crystal & space group & case & theory & remark & formation energy [eV] \\
\hline
YCo2P2 & P-3m1 & neutral P vacancy, 30-atom cell, from the pure elements & r2SCAN & - & 4.52 \\
PbCd2Se3 & C2/c & neutral F interstitial, 36-atom cell, from the pure elements & r2SCAN & doubtful & -1.93 \\
Sc₄FeRh₃ & I4/mmm & neutral Sc_Rh (site 2 of 2), 32-atom cell, from the pure elements & MS-B86bl & doubtful: it includes the strain energy of another functional's geometry & 3.29 \\
Mg₄Sn₃Ge₃O₁₆ & P3m1 & neutral Vac_O (next to 2 Ge and 1 Mg), 26-atom cell, from the pure elements & PBEsol & - & 4.09 \\
Hf₂Ta₅MoC₆ & P1 & neutral Mo_Hf (site 2 of 2), 28-atom cell, from the pure elements & MACE-MPA-0 (machine-learned potential) & - & 1.24 \\
Ge6SSeTe4 & Pm & neutral Ge vacancy (next to 2 S, 2 Se and 2 Te), 24-atom cell, from the pure elements & BEEF-vdW & doubtful: it includes the strain energy of another functional's geometry & 0.33 \\
Ga₃Al₃P₄As₂ & Cm & neutral Vac_Ga (site 3 of 3), 36-atom cell, from the pure elements & r2SCAN & - & 4.35 \\
IrRh₅S₈ & I4̄m2 & neutral Cᵢ, 28-atom cell, from the pure elements & HSE06 & doubtful: it includes the strain energy of another functional's geometry & 2.01 \\
La₅ZnPb₃ & P6₃/mcm & neutral La_Zn, 36-atom cell, from the pure elements & PET-OMat-S (machine-learned potential) & - & 0.70 \\
ZrTiGe₂O₈ & Cm & neutral Ti_Ge (5-fold site), 36-atom cell, from the pure elements & HSE06 & doubtful: it includes the strain energy of another functional's geometry & -5.11 \\
MgCd3STe3 & R3m & neutral Te vacancy (next to 1 Cd and 3 Mg), 32-atom cell, from the pure elements & LDA & doubtful: it includes the strain energy of another functional's geometry & 3.43 \\
Ag₃AsSe₄ & P4̄3m & neutral Ag_Se, 32-atom cell, from the pure elements & HSE06 & doubtful: it includes the strain energy of another functional's geometry & 1.15 \\
Ba₂IrAgC & P4/mmm & neutral Ir_Ag, 30-atom cell, from the pure elements & HSE06 & doubtful: it includes the strain energy of another functional's geometry & 1.22 \\
Au₃Al₂ & R3̄m & neutral Vac_Au (12-fold site), 35-atom cell, Au-rich & PBEsol & - & 0.93 \\
Ca₂Zn₃Ga₄Sn & P4̄m2 & neutral Vac_Ga (site 2 of 3), 30-atom cell, from the pure elements & r2SCAN & - & 1.29 \\
Sc10Ga3Sb3 & P-62m & neutral Sb interstitial, 32-atom cell, from the pure elements & r2SCAN+SOC & doubtful: it includes the strain energy of another functional's geometry & -0.81 \\
Ba2AuIn3Al4 & P-4m2 & neutral N interstitial, 30-atom cell, from the pure elements & PBEsol & - & -0.32 \\
In₂AlN₂As & P3m1 & neutral Vac_In (4-fold site), 24-atom cell, from the pure elements & OFR2 & doubtful: it includes the strain energy of another functional's geometry & 5.22 \\
CaLaPt₄ & F4̄3m & neutral Vac_Pt, 24-atom cell, from the pure elements & HSE06 & doubtful: it includes the strain energy of another functional's geometry & 2.69 \\
Ba₄Mg₅La & P4/mmm & neutral Vac_Ba (8-fold site), 40-atom cell, from the pure elements & r2SCAN+D4 & doubtful: it includes the strain energy of another functional's geometry & 1.29 \\
La3RhAg2In3 & P31m & neutral La vacancy, 27-atom cell, from the pure elements & SevenNet-0 (machine-learned potential) & - & 2.13 \\
Sc₂PdAu & P4/mmm & neutral Sc_Au, 32-atom cell, from the pure elements & PBEsol & - & 1.98 \\
Mg₂CdZnSe₄ & P3m1 & neutral Vac_Cd, 32-atom cell, from the pure elements & r2SCAN & - & 3.81 \\
Sc₆ZrS₈ & Fm3̄m & neutral Zr_Sc, 30-atom cell, from the pure elements & HSE06 & doubtful: it includes the strain energy of another functional's geometry & 0.97 \\